Simulation summary

ScCoNi2B2 [Cccm]
functional: HSE06
remark: doubtful: the cell and its end members may not have kept one structure
energy of mixing from ScCo3B2 and ScNi3B2 in the P6/mmm structure: -15.18 meV/atom